DFT results

Q: What does HSE12s give for La4PdAg3 (P4/mmm)?
A: The calculated energy gap is 0.00 eV.

Task: estimate the PBE0 result for BiSAt (P21/m) (under uniaxial strain of +4.5% in the [100] direction, other dimensions fixed).
Answer: calculated energy gap 2.64 eV

Q: What does DSH give for Ga2Al4PNAs4 (Cm)?
A: The calculated energy gap is 1.15 eV.

Task: estimate the BLYP result for HfMoGe (Pnma).
Answer: calculated energy gap 0.00 eV